Calculated properties

With a calculation of effective masses (r²SCAN on HSE06's structure, without spin-orbit coupling), we obtain for Pt3P2S8 [P-3m1] an absolute CBM offset between spin channels of 0.00 eV, an energy separation to the next conduction band at the CBM of 0.50 eV, a minimum energy spacing between the highest and second-highest valence bands near the band edge of 0.00 eV, a smallest principal effective mass of holes of 1.04 mₑ, a hole effective mass in the heaviest direction of 34.37 mₑ and an energy separation between the VBM and the opposite-spin valence band edge of 0.00 eV.

With HSE06 with spin-orbit coupling where it matters, averaged at 300 K, over all directions, we obtain for Al2GeTe [I-42d] an avg. m_h* at the HSE06 level of 0.45 mₑ.

Calculations on Li2C2O4 (dilithium oxalate) [P2_1/c] with r2SCAN yield a depth of the hole polaron level of 3.66 eV and a hole self-trapping energy of 1.378 eV.

Calculations on the (0001) surface of Pt3In2 [P63/mmc] with RPBE (remark: on (0001), S next to In and Pt, H to Pt) yield a DFT-RPBE energy of side-by-side H2S dissociation products of -0.15 eV.

Calculations on Sc2Se2S (001) [C2/m] with r²SCAN+rVV10 yield a surface energy of 0.8 J m-2.

With HSE06, we obtain for Ag2CdSnSe3S [Cm] a calculated energy band gap of 0.8 eV.

Calculations on Sc2Ti2O7 [C2/m] with r2SCAN yield a heat of formation of -3.6 eV atom⁻¹.

Calculations on La2Re2Si2C (001) [C2/m] with r2SCAN yield a surface energy of 1.0 J m-2.

With r2SCAN, we obtain for Mn3Al2B2 [Cmmm] a largest atomic magnetic moment of 2.98 μ_B, a μ_0M of 0.00 T, a modulus of the electron spin polarization P(E_F) of 0.00 % and an energy advantage of parallel spin alignment over the best alternative arrangement of -50 meV per magnetic atom.

Calculations on pyrochlore lutetium hafnate with r2SCAN yield a calculated density of 9.77 g/cm3, an E_hull (compound itself excluded from the hull) of 87 meV/atom and a cohesive energy (E_coh) of 7.51 eV atom⁻¹. In the lab, Lu2Hf2O7 (defect-fluorite, Fm-3m) shows a density of 9.95 g/cm³.

With r2SCAN, we obtain for V4GaN2 (010) [Cmcm] a surface energy of 2.1 J m-2.

Calculations on Hf6ON [R-3] with r²SCAN+rVV10 yield an average volume per atom of 17 Å3/atom.

With r²SCANh, we obtain for AlAs (aluminium arsenide) a calculated lowest direct bandgap of 3.15 eV, a calculated density of 3.71 g/cm3 and an E_hull (compound itself excluded from the hull) of -656 meV/atom. As measured, AlAs (F-43m) has a smallest direct gap of 2.95 eV (cubic) and a density of 3.76 g/cm³ (cubic, 300 K).

With r²SCAN+rVV10, we obtain for Ta2Se3 [P2_1/m] an elongation of the Wulff shape of 1.03, a degree of flatness of the equilibrium particle shape of 2.46, a percentage area of the main crystallographic form in the equilibrium habit of 55 %, a Wulff-averaged surface energy of 0.56 J m-2, a formation energy of a 5-nanometer particle of -0.758 eV atom⁻¹ and an equilibrium crystal shape (ECS) sphericity Ψ of 0.75.

With r2SCAN, we obtain for the (01-12) surface of Ge2TeSe [R-3m] (remark: perhaps lowered by a distortion) a surface energy of 0.2 J m-2.

Calculations on HgMnTeO6 [P312] with r²SCAN+U yield an average volume per atom of 12 Å3/atom.